Simulation summary

TiTaAl4 (space group Amm2), (010) surface, 5.9 Å film
functional: GGA-PBEsol
DOS within ~0.2 eV of E<sub>F</sub>: 0.643 states/eV per atom

Cd<sub>2</sub>ZnS<sub>2</sub>Se (space group Imm2), (100) slab, 8.1 Å thick film
functional: GGA-PBEsol
calculated direct band gap: 1.741 eV

α-Ta2C (space group P-3m1), neutral C vacancy, 27-atom cell, C-rich
functional: PET-OMat-S (machine-learned potential)
defect formation energy: 2.82 eV

ordered Na<sub>0.5</sub>Li<sub>2.5</sub>P (space group P3m1), (11-20) slab, 10.8 Å thick film
functional: rSCAN
conduction band minimum below the vacuum level: 2.10 eV